{"formula": "TaNb2N3", "sg": "P-3m1", "xc": "PBE", "ΔEf [eV per atom]": -0.95}
{"formula": "ordered PtGe0.5Si0.5", "sg": "P21/m, No. 11", "xc": "SevenNet-0 (machine-learned potential)", "ΔEf [eV per atom]": -0.60}
{"formula": "Ru4C", "sg": "Pm-3m, No. 221", "xc": "LDA", "remark": "doubtful: it includes the strain energy of another functional's geometry", "ΔEf [eV per atom]": 0.45}
{"formula": "CrDyB4", "sg": "Pbam, No. 55", "xc": "PBE", "ΔEf [eV per atom]": -0.67}